At the r2SCAN+rVV10 level, the reaction O-AlMeCl* + H2O → O-AlMe(OH)* + HCl (co-reactant's ligand exchange; following O-H* + AlMe2Cl → O-AlMeCl* + CH4; the grafted Al is bonded to one O and one OH of the surface) on α-cristobalite SiO2(101) with 4.9 single silanols per nm² (1.63 nm² cell) (remark: this method missed its lab check on barriers; a higher saddle may lie on the way) shows an E(TS) − E(adsorbed reactants) of 1.29 eV, a transition state energy ETS referenced to the non-interacting reactants of 0.14 eV and an Eb,rev from an intermediate state of 0.36 eV.
According to HSE06-D3(BJ)//r2SCAN+rVV10 with a ωB97M-V cluster correction, the reaction I* + H* → HI(g) (recombinative desorption) at the two atoms of one dimer (Si-I and Si-H) on otherwise chlorine-covered, 2×1-reconstructed (001) surface of silicon (computational cell spanning 2.36 nm^2) (remark: r2SCAN+rVV10 missed its lab check on barriers; the saddle may be that of another motion) has an energy barrier of 2.46 eV, a reverse barrier from the adsorbed products of 0.09 eV and an overall Ea (max. rise from any state to a later state, incl. desorption) of 3.19 eV.
According to rev-vdW-DF2//r2SCAN+rVV10, the etch step (*Ge)SiH(OH)2 + HF(g) → *GeH + SiHF(OH)2(g) (HF breaking the last Si-Ge back bond) on hydrogen-terminated germanium (111) with one Ge-H bond per top-layer atom (lateral cell size: 1.25 nm²) (remark: r2SCAN+rVV10 missed its lab check on barriers) has an E(TS) − E(adsorbed reactants) of 1.35 eV, a transition state energy ETS referenced to the free reactants of 0.90 eV and a reverse barrier from the adsorbed products of 2.15 eV.
At the r2SCAN+rVV10 level, the reaction N-H* + Cu(hfac)(vtms) → N-Cu(vtms)* + Hhfac (first ligand exchange; vtms = vinyltrimethylsilane) on β-Si3N4(0001) with NH2 at 6.0 × 10¹⁴ cm⁻² and NH at 6.0 × 10¹⁴ cm⁻² (computational cell spanning 1.50 nm^2) (remark: this method missed its lab check on barriers; the saddle may be that of another motion) shows an E(TS) − E(adsorbed reactants) of 2.04 eV, a transition state energy ETS referenced to the non-interacting reactants of 0.68 eV, a reverse barrier from the adsorbed products of 0.05 eV and an overall Ea (max. rise from any state to a later state, incl. desorption) of 2.67 eV.